DFT results

Q: What does TPSS give for Na2MoF5 (space group P4/mmm) (remark: not the ground state; doubtful)?
A: The hole conductivity effective mass (directional harmonic mean) is 2.458 m_e.

Task: estimate the SCAN+rVV10 result for CsCdHgGaSe4 (space group C2).
Answer: hole conductivity effective mass (directional harmonic mean) 1.064 m_e

Task: estimate the BLYP result for K2ScH5 (space group P4/mmm).
Answer: hole conductivity effective mass (directional harmonic mean) 2.754 m_e

Q: What does MVS give for In3GaTe2Se2 (space group R3m)?
A: The hole conductivity effective mass (directional harmonic mean) is 0.347 m_e.

Q: What does r²SCAN+D4 give for Ga2SiS (space group I-42d) (remark: doubtful)?
A: The hole conductivity effective mass (directional harmonic mean) is 0.721 m_e.

Task: estimate the PBEsol result for AgF2H (space group P63/mmc) (remark: doubtful).
Answer: hole conductivity effective mass (directional harmonic mean) 5.343 m_e

Task: estimate the r²SCAN result for KIn3F4 (space group Pm).
Answer: hole conductivity effective mass (directional harmonic mean) 0.908 m_e and highest zone-center phonon frequency of the computed cell 255.2 cm⁻¹

Q: What does MS1 give for RbLi2F3 (space group I4/mmm)?
A: The hole conductivity effective mass (directional harmonic mean) is 2.328 m_e.